TeO3 in C2/m
functional: r2SCAN+rVV10
n(Te 5s) per atom summed over filled states: 0.8
centroid of the occupied Te 5s PDOS (E_VBM = 0): -9.48 eV
n(Te 5p) per atom summed over filled states: 1.3
centroid of the occupied Te 5p PDOS (E_VBM = 0): -4.95 eV
n(O 2p) per atom summed over filled states: 4.9
centroid of the occupied O 2p PDOS (E_VBM = 0): -2.03 eV

KBaBiPoO6 in P21/m, no. 11
functional: DFT-r2SCAN
n(Bi 6p) per atom summed over filled states: 1.2
centroid of the occupied Bi 6p PDOS (EF = 0): -4.73 eV
n(Po 6p) per atom summed over filled states: 1.4
centroid of the occupied Po 6p PDOS (EF = 0): -5.42 eV
n(O 2p) per atom summed over filled states: 5.1
centroid of the occupied O 2p PDOS (EF = 0): -2.73 eV

C18H16N2O in P-1, no. 2
functional: r2SCAN+rVV10
n(N 2p) per atom summed over filled states: 3.6
centroid of the occupied N 2p PDOS (E_VBM = 0): -3.34 eV

La2YIr9 in R-3m, no. 166
functional: DFT-r2SCAN
n(Ir 5d) per atom summed over filled states: 7.9
centroid of the occupied Ir 5d PDOS (EF = 0): -3.03 eV

Zr2IrP in P21/m, no. 11
functional: DFT-r2SCAN
n(Zr 4d) per atom summed over filled states: 3.0
centroid of the occupied Zr 4d PDOS (EF = 0): -2.49 eV
n(Ir 5d) per atom summed over filled states: 7.9
centroid of the occupied Ir 5d PDOS (EF = 0): -3.27 eV
n(P 3p) per atom summed over filled states: 3.8
centroid of the occupied P 3p PDOS (EF = 0): -4.23 eV

Zr2CuC in Cmcm, no. 63
functional: DFT-r2SCAN
n(Zr 4d) per atom summed over filled states: 3.0
centroid of the occupied Zr 4d PDOS (EF = 0): -2.49 eV
n(Cu 3d) per atom summed over filled states: 9.7
centroid of the occupied Cu 3d PDOS (EF = 0): -3.18 eV
n(C 2p) per atom summed over filled states: 3.3
centroid of the occupied C 2p PDOS (EF = 0): -3.15 eV

technetium tetrabromide (TcBr4) in Pbca, no. 61
functional: r2SCAN+rVV10
n(Tc 4d) per atom summed over filled states: 5.4
centroid of the occupied Tc 4d PDOS (E_VBM = 0): -2.81 eV
n(Br 4p) per atom summed over filled states: 5.2
centroid of the occupied Br 4p PDOS (E_VBM = 0): -2.27 eV

Sr2ZnO2BrCl in I4mm, no. 107
functional: DFT-r2SCAN
n(Cl 3p) per atom summed over filled states: 5.7
centroid of the occupied Cl 3p PDOS (E_VBM = 0): -4.36 eV

Sr4Ca4Mn7FeO24 in Cm, no. 8
functional: r2SCAN+U
n(Mn 3d) per atom summed over filled states: 4.8
centroid of the occupied Mn 3d PDOS (EF = 0): -4.22 eV
n(Fe 3d) per atom summed over filled states: 5.6
centroid of the occupied Fe 3d PDOS (EF = 0): -5.77 eV
n(O 2p) per atom summed over filled states: 5.1
centroid of the occupied O 2p PDOS (EF = 0): -2.52 eV

Nb5Mo4Rh in P4/mmm, no. 123
functional: DFT-r2SCAN
n(Nb 4d) per atom summed over filled states: 4.1
centroid of the occupied Nb 4d PDOS (EF = 0): -2.41 eV
n(Mo 4d) per atom summed over filled states: 5.3
centroid of the occupied Mo 4d PDOS (EF = 0): -2.15 eV
n(Rh 4d) per atom summed over filled states: 8.2
centroid of the occupied Rh 4d PDOS (EF = 0): -3.36 eV

AgZnAl2 in C2/m, no. 12
functional: DFT-r2SCAN
n(Ag 4d) per atom summed over filled states: 9.8
centroid of the occupied Ag 4d PDOS (EF = 0): -5.86 eV
n(Zn 3d) per atom summed over filled states: 9.9
centroid of the occupied Zn 3d PDOS (EF = 0): -7.97 eV
n(Al 3p) per atom summed over filled states: 2.5
centroid of the occupied Al 3p PDOS (EF = 0): -4.22 eV

Y3Rh9B2As in P-3m1, no. 164
functional: DFT-r2SCAN
n(As 4s) per atom summed over filled states: 1.4
centroid of the occupied As 4s PDOS (EF = 0): -13.04 eV
n(As 4p) per atom summed over filled states: 3.3
centroid of the occupied As 4p PDOS (EF = 0): -5.30 eV

Ba2SeS in R-3m
functional: r2SCAN+rVV10
n(Ba 5p) per atom summed over filled states: 6.0
centroid of the occupied Ba 5p PDOS (E_VBM = 0): -11.77 eV
n(Se 4p) per atom summed over filled states: 5.5
centroid of the occupied Se 4p PDOS (E_VBM = 0): -0.71 eV
n(S 3p) per atom summed over filled states: 5.5
centroid of the occupied S 3p PDOS (E_VBM = 0): -0.96 eV

Ni3PtTe8 in C2/m, no. 12
functional: r2SCAN+rVV10
n(Ni 3d) per atom summed over filled states: 8.8
centroid of the occupied Ni 3d PDOS (EF = 0): -2.54 eV
n(Pt 5d) per atom summed over filled states: 8.8
centroid of the occupied Pt 5d PDOS (EF = 0): -4.31 eV
n(Te 5s) per atom summed over filled states: 1.9
centroid of the occupied Te 5s PDOS (EF = 0): -11.84 eV

LaCrN3 in C2/c, no. 15
functional: DFT-r2SCAN
n(N 2p) per atom summed over filled states: 3.8
centroid of the occupied N 2p PDOS (E_VBM = 0): -2.24 eV

TmNiGe3 in Cmmm, no. 65
functional: DFT-r2SCAN
n(Tm 5d) per atom summed over filled states: 2.2
centroid of the occupied Tm 5d PDOS (EF = 0): -3.11 eV
n(Ni 3d) per atom summed over filled states: 8.9
centroid of the occupied Ni 3d PDOS (EF = 0): -2.72 eV
n(Ge 4s) per atom summed over filled states: 1.4
centroid of the occupied Ge 4s PDOS (EF = 0): -9.31 eV

Tb3CuSnS7 in P63, no. 173
functional: DFT-r2SCAN
n(S 3p) per atom summed over filled states: 4.7
centroid of the occupied S 3p PDOS (E_VBM = 0): -2.66 eV

Ca2Pd3Ga4Si in P-4m2, no. 115
functional: DFT-r2SCAN
n(Si 3p) per atom summed over filled states: 2.9
centroid of the occupied Si 3p PDOS (EF = 0): -3.75 eV

La2PdAl7 in I41md, no. 109
functional: DFT-r2SCAN
n(Al 3p) per atom summed over filled states: 2.1
centroid of the occupied Al 3p PDOS (EF = 0): -3.17 eV

Sc3AuO in I4/mcm, no. 140
functional: DFT-r2SCAN
n(Sc 3d) per atom summed over filled states: 1.8
centroid of the occupied Sc 3d PDOS (EF = 0): -2.21 eV
n(Au 5d) per atom summed over filled states: 9.5
centroid of the occupied Au 5d PDOS (EF = 0): -5.16 eV
n(O 2p) per atom summed over filled states: 5.0
centroid of the occupied O 2p PDOS (EF = 0): -6.99 eV

Li2MnFe(BO3)2 in Cc
functional: r2SCAN+U
n(O 2p) per atom summed over filled states: 5.1
centroid of the occupied O 2p PDOS (E_VBM = 0): -4.32 eV

Y3RhPt2In3 in P-62m, no. 189
functional: DFT-r2SCAN
n(Y 4d) per atom summed over filled states: 2.0
centroid of the occupied Y 4d PDOS (EF = 0): -2.58 eV
n(Rh 4d) per atom summed over filled states: 8.5
centroid of the occupied Rh 4d PDOS (EF = 0): -2.24 eV
n(Pt 5d) per atom summed over filled states: 9.0
centroid of the occupied Pt 5d PDOS (EF = 0): -3.40 eV

Ca6Si3O11(OH)2 in P-1
functional: DFT-r2SCAN
n(H 1s) per atom summed over filled states: 0.3
centroid of the occupied H 1s PDOS (E_VBM = 0): -4.85 eV
n(Si 3p) per atom summed over filled states: 0.9
centroid of the occupied Si 3p PDOS (E_VBM = 0): -3.42 eV
n(O 2p) per atom summed over filled states: 5.3
centroid of the occupied O 2p PDOS (E_VBM = 0): -1.89 eV

C20H26FNO2 in P1
functional: r2SCAN+rVV10
n(C 2p) per atom summed over filled states: 2.9
centroid of the occupied C 2p PDOS (E_VBM = 0): -3.93 eV
n(H 1s) per atom summed over filled states: 0.7
centroid of the occupied H 1s PDOS (E_VBM = 0): -4.30 eV
n(O 2p) per atom summed over filled states: 4.4
centroid of the occupied O 2p PDOS (E_VBM = 0): -3.83 eV

Ac2Sn2O7 in Fd-3m, no. 227
functional: DFT-r2SCAN
n(Sn 5p) per atom summed over filled states: 0.9
centroid of the occupied Sn 5p PDOS (E_VBM = 0): -3.01 eV
n(O 2p) per atom summed over filled states: 4.9
centroid of the occupied O 2p PDOS (E_VBM = 0): -1.53 eV

Y4Mg3In in R-3m, no. 166
functional: DFT-r2SCAN
n(Y 4d) per atom summed over filled states: 2.3
centroid of the occupied Y 4d PDOS (EF = 0): -1.21 eV
n(In 5s) per atom summed over filled states: 1.2
centroid of the occupied In 5s PDOS (EF = 0): -5.71 eV
n(In 5p) per atom summed over filled states: 2.9
centroid of the occupied In 5p PDOS (EF = 0): -1.79 eV

La5RuPb3 in P63/mcm, no. 193
functional: DFT-r2SCAN
n(Pb 6s) per atom summed over filled states: 1.5
centroid of the occupied Pb 6s PDOS (EF = 0): -8.21 eV
n(Pb 6p) per atom summed over filled states: 2.9
centroid of the occupied Pb 6p PDOS (EF = 0): -1.39 eV

Cs2GaSb2 in Pnma, no. 62
functional: r2SCAN+rVV10
n(Cs 5p) per atom summed over filled states: 6.0
centroid of the occupied Cs 5p PDOS (E_VBM = 0): -9.27 eV
n(Ga 4s) per atom summed over filled states: 1.2
centroid of the occupied Ga 4s PDOS (E_VBM = 0): -6.28 eV
n(Ga 4p) per atom summed over filled states: 2.1
n(Sb 5s) per atom summed over filled states: 1.6

LaAg2Si2 in I4/mmm, no. 139
functional: DFT-r2SCAN
n(La 5d) per atom summed over filled states: 2.2
centroid of the occupied La 5d PDOS (EF = 0): -2.67 eV
n(La 4f) per atom summed over filled states: 0.2
centroid of the occupied La 4f PDOS (EF = 0): -1.89 eV
n(Ag 4d) per atom summed over filled states: 9.7
centroid of the occupied Ag 4d PDOS (EF = 0): -5.49 eV

MgMnSbO6 in P-31c
functional: r2SCAN+U
n(O 2p) per atom summed over filled states: 5.0
centroid of the occupied O 2p PDOS (EF = 0): -2.72 eV

La2Fe4Co13 in R3m, no. 160
functional: DFT-r2SCAN
n(La 5d) per atom summed over filled states: 2.6
centroid of the occupied La 5d PDOS (EF = 0): -2.71 eV
n(La 4f) per atom summed over filled states: 0.2
centroid of the occupied La 4f PDOS (EF = 0): -1.90 eV
n(Fe 3d) per atom summed over filled states: 6.7
centroid of the occupied Fe 3d PDOS (EF = 0): -3.08 eV

Mg17AgAl11 in Cm, no. 8
functional: DFT-r2SCAN
n(Ag 4d) per atom summed over filled states: 9.8
centroid of the occupied Ag 4d PDOS (EF = 0): -5.74 eV
n(Al 3p) per atom summed over filled states: 3.1
centroid of the occupied Al 3p PDOS (EF = 0): -3.18 eV